At the rev-vdW-DF2 level, an ordered monolayer of the carboxylic acid C12H24O2 (R-COOH → RCOO* + ½ H2, R = undecyl) on bare (110)-oriented tungsten surface (remark: not checked against measurements; a small difference, which magnifies errors; at one density or more, a carboxylate has bent over, and binds through its carbon too) shows a reaction energy per added molecule (on going from 3.54 to 4.04 per nm², negative if favourable) of -1.5 eV. At the rev-vdW-DF2//r2SCAN+rVV10 level, an inhibitor layer of diethyl disulfide (bound by Et2S2 → 2 C2H5S*) on Ru (0001), bare (in-plane cell area 1.57 nm²) (remark: r2SCAN+rVV10 missed its lab check on layers' densities and losses) shows a reaction energy per added molecule (from 0 to 0.6 per nm²) of -4.95 eV, a reaction energy per added molecule (from 0.6 to 1.3 per nm²) of -4.66 eV, a reaction energy per added molecule (from 1.3 to 1.9 per nm²) of -4.53 eV, a reaction energy per added molecule (from 1.9 to 2.5 per nm²) of -3.72 eV and a reaction energy per added molecule (from 2.5 to 3.2 per nm²) of -1.92 eV. According to RPBE//r2SCAN+rVV10, an inhibitor layer of ethanethiol (bound by EtSH → C2H5S* + ½ H2) on Cu (111), bare (in-plane cell area 1.48 nm²) (remark: r2SCAN+rVV10 missed its lab check on layers' densities and losses) has a reaction energy per added molecule (from 0 to 0.7 per nm²) of -0.32 eV, a reaction energy per added molecule (from 0.7 to 1.3 per nm²) of -0.18 eV, a reaction energy per added molecule (from 1.3 to 2 per nm²) of -0.21 eV, a reaction energy per added molecule (from 2 to 2.7 per nm²) of -0.08 eV, a reaction energy per added molecule (from 2.7 to 3.4 per nm²) of -0.21 eV and a reaction energy per added molecule (from 3.4 to 4 per nm²) of -0.07 eV. According to rev-vdW-DF2, an ordered monolayer of the sulfonic acid C10H5F17O3S (R-SO3H → RSO3* + H*, R = 1H,1H,2H,2H-perfluorodecyl, H* on a surface anion) on adsorbate-free α-Al2O3(0001) (remark: not checked against measurements; a small difference, which magnifies errors; at one density or more, a surface atom has sunk, which raises the work function, and another form may be as low) has a reaction energy per added molecule (on going from 2.04 to 2.56 per nm², negative if favourable) of -2.6 eV. According to r2SCAN+rVV10, an inhibitor layer of acetylacetone (enol) (bound by Hacac + OH* → C5H7O2* + H2O) on SiOCH model surface of methylated a-SiO2 (2.8 Si-CH3/nm², 1.4 OH/nm²) (in-plane cell area 1.45 nm²) (remark: this method missed its lab check on layers' densities and losses; another form might fill its gaps; one patch of a glass that a learned potential made; the slab may have a lower form; this layer may not form) has a reaction energy per added molecule (from 0 to 0.7 per nm²) of 0.00 eV and a reaction energy per added molecule (from 0.7 to 1.4 per nm²) of 1.34 eV. At the optB88-vdW//r2SCAN+rVV10 level, an inhibitor layer of pyridine (bound by pyridine + H* → C5H6N*) on amorphous TiO2 surface bearing 4.1 OH groups per nm² (in-plane cell area 1.46 nm²) (remark: r2SCAN+rVV10 missed its lab check on layers' densities and losses; one more molecule would fit; one patch of a glass that a learned potential made) shows a reaction energy per added molecule (from 0.7 to 1.4 per nm²) of -1.18 eV and a reaction energy per added molecule (from 1.4 to 2 per nm²) of -0.89 eV. According to optB88-vdW on rev-vdW-DF2 geometries, an ordered monolayer of the amine C12H27N (R-NH2 → RNH2*, R = dodecyl) on bare Mo(110) (remark: not checked against measurements; a small difference, which magnifies errors) has a reaction energy per added molecule (on going from 3.58 to 4.09 per nm², negative if favourable) of -1.9 eV and a reaction energy per added molecule (on going from 4.09 to 4.77 per nm², negative if favourable) of -2.1 eV. According to r2SCAN+rVV10, an inhibitor layer of CF3COOH (bound by CF3COOH → C2O2F3* + ½ H2) on clean TiN (100) facet (in-plane cell area 1.78 nm²) (remark: this method missed its lab check on layers' densities and losses) has a reaction energy per added molecule (from 0 to 0.6 per nm²) of -2.78 eV, a reaction energy per added molecule (from 0.6 to 1.1 per nm²) of -2.77 eV, a reaction energy per added molecule (from 1.1 to 1.7 per nm²) of -2.64 eV, a reaction energy per added molecule (from 1.7 to 2.2 per nm²) of -2.78 eV, a reaction energy per added molecule (from 2.2 to 3.4 per nm²) of -2.66 eV and a reaction energy per added molecule (from 3.4 to 3.9 per nm²) of -2.62 eV. At the ωB97M-V//r2SCAN+rVV10 level, an inhibitor layer of (dimethylamino)trimethylsilane (bound by SiMe3(NMe2) + H* → SiC3H9* + C2H7N) on β-Si3N4(0001) slab carrying 6.0 OH and 6.0 NH surface groups per nm² (in-plane cell area 1.50 nm²) (remark: r2SCAN+rVV10 missed its lab check on layers' densities and losses; the slab has a lower form) shows a reaction energy per added molecule (from 0 to 0.7 per nm²) of -1.07 eV, a reaction energy per added molecule (from 0.7 to 1.3 per nm²) of -1.11 eV, a reaction energy per added molecule (from 1.3 to 2 per nm²) of -1.14 eV and a reaction energy per added molecule (from 2 to 2.7 per nm²) of -0.24 eV. At the r2SCAN+rVV10 on rev-vdW-DF2 geometries level, an ordered monolayer of the phosphonic acid C12H27O3P (R-PO(OH)2 → RPO3H* + H*, R = dodecyl, H* on a surface anion) on bare monoclinic HfO2(001) (remark: not checked against measurements; a small difference, which magnifies errors; at one density or more, includes a rearrangement of the surface; at one density or more, protons moved, so the layer isn't quite the equation's product) shows a reaction energy per added molecule (on going from 2.53 to 3.79 per nm², negative if favourable) of -4.0 eV. According to r2SCAN+rVV10 on rev-vdW-DF2 geometries, an ordered monolayer of the amine C12H27N (R-NH2 → RNH2*, R = dodecyl) on adsorbate-free monoclinic WO3(001) surface (remark: not checked against measurements; a small difference, which magnifies errors) has a reaction energy per added molecule (on going from 1.84 to 3.69 per nm², negative if favourable) of -2.6 eV. According to BEEF-vdW on rev-vdW-DF2 geometries, an ordered monolayer of the phosphonic acid C12H27O3P (R-PO(OH)2 → RPO3* + H2, R = dodecyl) on bare (0001)-oriented cobalt surface (remark: not checked against measurements; a small difference, which magnifies errors) has a reaction energy per added molecule (on going from 3.17 to 3.81 per nm², negative if favourable) of -0.1 eV and a reaction energy per added molecule (on going from 3.81 to 4.76 per nm², negative if favourable) of -3.1 eV. At the rev-vdW-DF2 level, an ordered monolayer of the phosphonic acid C7H9O3P (R-PO(OH)2 → RPO3H* + H*, R = benzyl, H* on a surface anion) on unfunctionalized Cu2O(111) (remark: not checked against measurements; a non-stoichiometric surface may be more stable; a small difference, which magnifies errors; at one density or more, not every molecule is bonded to the surface; at one density or more, protons moved, so the layer isn't quite the equation's product; at one density or more, includes a rearrangement of the surface) shows a reaction energy per added molecule (on going from 3.23 to 4.84 per nm², negative if favourable) of -1.4 eV.